H2 adsorbed on a full inhibitor layer of butanoic acid (bound by nPrCOOH → C4H7O2* + ½ H2; 6.3 per nm²) on Ru (0001), bare (A = 1.57 nm² per cell) was studied in transition-state theory on rev-vdW-DF2//r2SCAN+rVV10 (remark: r2SCAN+rVV10 missed its lab check on layers' densities and losses), where its Arrhenius activation energy of molecular desorption (250 °C) equals 0.26 eV, its log10 of the rate constant of molecular desorption in s⁻¹ (150 °C) equals 12.3 and its log10 of the rate constant of molecular desorption in s⁻¹ (250 °C) equals 12.9.
The reaction O-H* + Hf(MeCp)2Me2 → O-Hf(MeCp)Me2* + MeCpH (Hf(MeCp)2Me2 = dimethylbis(methylcyclopentadienyl)hafnium) at a full inhibitor layer of acetylacetone (enol) (bound by Hacac + OH* → C5H7O2* + H2O; 3.3 per nm²), less one molecule per cell, on amorphous HfO2 surface bearing 6.7 OH groups per nm² (supercell area 1.19 nm², p_gas = 10 Pa) was studied in transition-state theory on optB88-vdW//r2SCAN+rVV10 (remark: not checked against measurements; from a constrained structure, not a true saddle; one patch of a glass that a learned potential made; with estimated vibrations), where its log10 of the rate constant of the reaction from the adsorbed state in s⁻¹ (250 °C) equals -25.1.
Within r2SCAN+rVV10, the reaction [C6H6N]* + Hf(NMe2)4 → NMe2* + [C6H6N]Hf(NMe2)3 (Hf(NMe2)4 = tetrakis(dimethylamido)hafnium) at a full inhibitor layer of aniline (bound by aniline → C6H6N* + ½ H2; 3.9 per nm²) on Cu (100), bare (A = 1.01 nm² per cell) (remark: not checked against measurements; a surface atom is drawn up, over an unknown barrier; an inhibitor lifts off the surface, over an unknown barrier; an unconfirmed saddle) is found to have a transition-state energy (relative to the separated reactants) of 1.41 eV and an activation barrier (from the adsorbed state) of 2.21 eV.
Within transition-state theory on optB88-vdW//r2SCAN+rVV10, the reaction Ta(NtBu)(NMe2)3 → C10H26N4Ta* + H* (by C-H scission; Ta(NtBu)(NMe2)3 = (tert-butylimido)tris(dimethylamido)tantalum) at a full inhibitor layer of butanethiol (bound by BuSH → C4H9S* + ½ H2; 6.1 per nm²) on W (110), bare (supercell area 1.48 nm², p_gas = 10 Pa) (remark: not checked against measurements; from a constrained structure, not a true saddle; the final products' energy is unknown; with estimated vibrations) is found to have a log10 of the net rate per site in s⁻¹, ignoring competing reactions (150 °C) of -72.5, a log10 of the net rate per site in s⁻¹, ignoring competing reactions (250 °C) of -60.0 and a log10 of the net rate per site in s⁻¹, ignoring competing reactions (350 °C) of -51.4.
Within transition-state theory on rev-vdW-DF2//r2SCAN+rVV10, the reaction [C4H9S]* + Hf(NMe2)4 → NMe2* + [C4H9S]Hf(NMe2)3 (Hf(NMe2)4 = tetrakis(dimethylamido)hafnium) at a full inhibitor layer of butanethiol (bound by BuSH → C4H9S* + ½ H2; 5.0 per nm²) on Mo(110) with a (2×1) overlayer of 0.5 ML O in threefold hollow sites (supercell area 1.82 nm², p_gas = 10 Pa) (remark: not checked against measurements; from a constrained structure, not a true saddle; with estimated vibrations) is found to have a Arrhenius activation energy of the reaction from the adsorbed state (250 °C) of 4.01 eV, a log10 of the rate constant of the reaction from the adsorbed state in s⁻¹ (250 °C) of -30.9 and a log10 of the reaction probability per collision (250 °C) of -45.2.
Within optB88-vdW//r2SCAN+rVV10, the reaction Mo(CO)6 → Mo(CO)5* + CO* at a full inhibitor layer of thiophene (bound by thiophene → C4H3S* + ½ H2; 3.9 per nm²), less one molecule per cell, on clean TiN(100) (A = 1.78 nm² per cell) (remark: not checked against measurements; other bonds change too; the inhibitors move aside, over an unknown barrier) is found to have a reaction energy (from the separated reactants to the adsorbed products) of -1.02 eV.
Co(CO)3(NO) adsorbed on amorphous SiO2 with 4.1 OH per nm² (1.45 nm² cell) was studied in transition-state theory on HSE06-D3(BJ)//r2SCAN+rVV10 (remark: not checked against measurements; its electronic state is in doubt; one patch of a glass that a learned potential made; the slab has a lower form), where its Arrhenius activation energy of molecular desorption (250 °C) equals 0.65 eV, its log10 of the rate constant of molecular desorption in s⁻¹ (150 °C) equals 9.9, its log10 of the rate constant of molecular desorption in s⁻¹ (250 °C) equals 11.4, its log10 of the rate constant of molecular desorption in s⁻¹ (350 °C) equals 12.4 and its log10 of the rate constant of molecular desorption in s⁻¹ (450 °C) equals 13.0.
The reaction C2H3O2* + H2 → AcOH + H* at a full inhibitor layer of acetic acid (bound by AcOH → C2H3O2* + ½ H2; 7.2 per nm²) on Pt (111), bare (A = 1.67 nm² per cell) was studied in RPBE//r2SCAN+rVV10 (remark: r2SCAN+rVV10 missed its lab check on layers' densities and losses; a bond of the adsorbed molecule is much longer than in the gas), where its activation barrier (from the adsorbed state) equals 0.06 eV.
Within transition-state theory on HSE06-D3(BJ)//r2SCAN+rVV10, the reaction N-H* + Ru(EtCp)(NC4H4) → N-Ru(NC4H4)* + EtCpH (Ru(EtCp)(NC4H4) = (ethylcyclopentadienyl)(pyrrolyl)ruthenium) on a-Si3N4 surface bearing 4.3 NH2 groups and 4.3 NH groups per nm² (supercell area 1.16 nm², p_gas = 10 Pa) (remark: r2SCAN+rVV10 missed its lab check on sticking probabilities; its edge-sharing tetrahedra may be unusually reactive; one patch of a glass that a learned potential made; the slab has a lower form) is found to have a log10 of the rate constant of the reaction from the adsorbed state in s⁻¹ (250 °C) of -7.0.
The reaction Co(CO)2* + H2 → CoH(CO)2* + H* (with that H on an atom that held the fragment) on amorphous Al2O3 with 7.2 OH per nm², carrying the product of O-H* + CoCp(CO)2 → O-Co(CO)2* + CpH (1.11 nm² cell, gas at 10 Pa) was studied in transition-state theory on HSE06-D3(BJ)//r2SCAN+rVV10 (remark: not checked against measurements; one patch of a glass that a learned potential made; the slab has a lower form; with estimated vibrations), where its log10 of the rate constant of the reaction from the adsorbed state in s⁻¹ (250 °C) equals 2.9.
The reaction Cl* + Hf(MeCp)2Me(OMe) → Me* + Hf(MeCp)2Cl(OMe) (Hf(MeCp)2Me(OMe) = methoxo(methyl)bis(methylcyclopentadienyl)hafnium) on Si(100)-(2×1):Cl with one Cl per dimer atom (A = 1.18 nm² per cell) was studied in optB88-vdW//r2SCAN+rVV10 (remark: not checked against measurements), where its reaction energy (from the separated reactants to the adsorbed products) equals -1.96 eV, its reaction energy (from the separated reactants to the separated products) equals -1.25 eV and its desorption energy of the gaseous product equals 0.71 eV.
Within transition-state theory on optB88-vdW//r2SCAN+rVV10, the reaction C4H9S* + H2O → BuSH + OH* at a full inhibitor layer of butanethiol (bound by BuSH → C4H9S* + H*; 5.1 per nm²) on bare TiSi2(001) in the C54 phase (supercell area 1.57 nm², p_gas = 10 Pa) (remark: r2SCAN+rVV10 missed its lab check on layers' densities and losses; the slab has a lower form) is found to have a Arrhenius activation energy of desorption of the gaseous product (250 °C) of 0.86 eV and a log10 of the rate constant of desorption of the gaseous product in s⁻¹ (250 °C) of 10.4.